Calculated properties

We ran r²SCAN on RaAm(CO3)2F [R-3m] and found that its distance to the convex hull is 0.0 meV atom⁻¹, its atomization energy per atom is 5.89 eV/atom, its density ρ is 6.99 g/cc and its formation enthalpy with spin-orbit coupling is -2.548 eV/atom.
We ran r²SCAN on YMg2Sn3 [Cmmm, orthorhombic] and found that its hyperbolic window width is 0.00 eV and its average interband ε₂ between 800 and 2500 nm is 45.
When SrTl2Po2 [R-3m, rhombohedral] is calculated with r2SCAN+rVV10, the mh* (ab plane) is 0.28 m_e and the c-axis hole effective mass is 0.59 m_e.
We ran r²SCAN on ZrRu3B [Pm-3m, cubic] and found that its Zr 4d projected DOS at the Fermi level (states/eV per Zr atom) is 0.12, its Ru 4d projected DOS at the Fermi level (states/eV per Ru atom) is 0.55 and its B 2p projected DOS at the Fermi level (states/eV per B atom) is 0.12.